First-principles data

Q: What does DD-PBE0 on HSE06 geometries give for substitutional Al on the Zr site next to substitutional Sc on the Hf site (AlZr–ScHf) in ordered Hf0.5Zr0.5O2 (space group #7) (polar orthorhombic phase, Hf and Zr in alternate (001) planes, charge -1, spin 1/2, about C1 symmetry, nucleus: Sc with 7 O at 2.04 to 2.41 Å, part of the defect, 2.41 Å from the atom with the most spin) (remark: transition-metal guests' couplings missed their lab check; this charge is never the stable one)?
A: The isotropic ⁴⁵Sc hyperfine coupling a is -4.49 MHz and the axial ⁴⁵Sc hyperfine coupling b (A∥ = a + 2b) is 0.96 MHz.